Computed values

PBEsol ΔSCF on r2SCAN+rVV10 geometries predicts that an Al atom (in C2H6Al; bonded to 2 C, and to 2 O of the surface) of the adsorbed product of the step O-H* + AlMe3 → O-AlMe2* + CH4 on α-Al2O3 (0001) (hydroxylated, bridging OH: 15.3 nm⁻²) (adsorption density 0.73 nm⁻²) (remark: its lab check passed, but had no case like this; its calibration, in a metal, may not carry over; the product may have lower forms) has an Al 2p3/2 BE (vs. E_vac of the adsorbate-free surface, one-point calibration to experiment) of 76.74 eV.